At the rev-vdW-DF2//r2SCAN+rVV10 level, the reaction Hf(NMe2)4 → C8H23HfN4* + H* (by C-H scission; Hf(NMe2)4 = tetrakis(dimethylamido)hafnium) at a full inhibitor layer of pyrrole (bound by pyrrole → C4H4N* + ½ H2; 4.0 per nm²) on clean (111) surface of copper (1.48 nm² cell) (remark: not checked against measurements; the inhibitors move aside, over an unknown barrier) shows an ETS − E(separated reactants) of 0.22 eV, a barrier height measured from the adsorbed state of 0.97 eV and a reaction energy with the products still adsorbed, referenced to the separated reactants of -0.18 eV. According to HSE06-D3(BJ)//r2SCAN+rVV10, the reaction O-[C4H12NSi]* + WCl5 → O-WCl4* + [C4H12NSi]Cl at a full inhibitor layer of bis(dimethylamino)dimethylsilane (bound by SiMe2(NMe2)2 + H* → SiC4H12N* + C2H7N; 2.1 per nm²) on OH-terminated amorphous SiO₂ (4.1 OH nm⁻²) (1.45 nm² cell) (remark: not checked against measurements; one patch of a glass that a learned potential made; the slab has a lower form) has an ETS − E(separated reactants) of 1.91 eV, a barrier height measured from the adsorbed state of 3.01 eV, a reaction energy with the products still adsorbed, referenced to the separated reactants of 0.14 eV and a ΔE_rxn (separated reactants → separated products) of 0.08 eV. According to ωB97M-V//r2SCAN+rVV10, the reaction [C6H6N]* + HfI4 → I* + [C6H6N]HfI3 at a full inhibitor layer of aniline (bound by aniline + OH* → C6H6N* + H2O; 4.2 per nm²) on OH-terminated amorphous HfO₂ (6.7 OH nm⁻²) (1.19 nm² cell) (remark: not checked against measurements; from a constrained structure, not a true saddle; one patch of a glass that a learned potential made) has an ETS − E(separated reactants) of 0.31 eV and a barrier height measured from the adsorbed state of 1.02 eV. At the r2SCAN on r2SCAN+rVV10 geometries level, the reaction Si-CH3 + H2 → Si-H + CH4 of one molecule with one Si-CH3 bond in methyl-terminated OSG (SiCOH) with Me/Si = 1.0 (Si₂₂C₂₂O₃₃H₆₆ cell) (at one 1.86 Å bond picked for a low transition state, with the attacked Si bonded to 2 O and 2 C, and the leaving C to 3 H and 1 Si at angles of 110°, 111° and 112° to the bond) (remark: barely checked against measurements; the glass is a bond-switching model; other bonds change too; probably about 0.2 eV too low, to judge by coupled cluster on molecules) shows a ΔE‡ (relative to the separated gas molecule and glass) of 2.86 eV and a transition-state energy above the molecule's lowest state beside the bond of 2.85 eV. At the rev-vdW-DF2 on r2SCAN+rVV10 geometries level, the reaction B-C + H2 → B-H + H-C of one molecule with one B-C bond in amorphous SiBCN with 8 at.% H (Si₂₈B₂₄N₅₄C₈H₁₀ model) (at one 1.61 Å bond picked as typical, with the attacked B bonded to 2 N and 1 C, and the leaving C to 1 B and 3 Si at angles of 102°, 110° and 132° to the bond) (remark: barely checked against measurements; the glass is a bond-switching model; other bonds change too; this glass's gap and easiest reactions may be those of defects; probably about 0.2 eV too low, to judge by coupled cluster on molecules) shows a ΔE‡ (relative to the separated gas molecule and glass) of 2.10 eV and a transition-state energy above the molecule's lowest state beside the bond of 2.29 eV. At the PBE0-D3(BJ) on r2SCAN+rVV10 geometries level, the reaction Si-O + H2 → Si-H + H-O of one molecule with one Si-O bond in a-SiO₂ (1 OH per 6 Si, Si₃₆O₇₅H₆ supercell) (at one 1.63 Å bond picked for a low product, with the attacked Si bonded to 4 O, and the leaving O to 2 Si at an angle of 125° to the bond) (remark: barely checked against measurements; the glass is a bond-switching model; probably about 0.2 eV too low, to judge by coupled cluster on molecules) shows a ΔE‡ (relative to the separated gas molecule and glass) of 2.46 eV and a transition-state energy above the molecule's lowest state beside the bond of 2.27 eV. According to optB88-vdW//r2SCAN+rVV10, the reaction [C4H7O]* + HfCp2Me2 → Me* + [C4H7O]Hf(C5H5)2Me* (HfCp2Me2 = bis(cyclopentadienyl)dimethylhafnium) at a full inhibitor layer of butanal (bound by butanal → C4H7O* + ½ H2; 4.0 per nm²), less one molecule per cell, on clean (110) surface of tungsten (1.48 nm² cell) (remark: not checked against measurements) has an ETS − E(separated reactants) of 0.11 eV, a barrier height measured from the adsorbed state of 1.16 eV and a reaction energy with the products still adsorbed, referenced to the separated reactants of -1.27 eV. According to r2SCAN+rVV10, the reaction Si-H + H2 → Si-H + H2 of one molecule with one Si-H bond in hydrogenated amorphous silicon-carbon alloy (a-SiC:H) with 42 at.% H (model composition Si₄₀C₄₄H₆₀) (at one 1.49 Å bond picked for a low transition state, with the attacked Si bonded to 1 H and 3 C, and the leaving H to 1 Si) (remark: barely checked against measurements; the glass is a bond-switching model; other bonds change too; probably about 0.2 eV too low, to judge by coupled cluster on molecules) has a ΔE‡ (relative to the separated gas molecule and glass) of 2.26 eV and a transition-state energy above the molecule's lowest state beside the bond of 2.29 eV.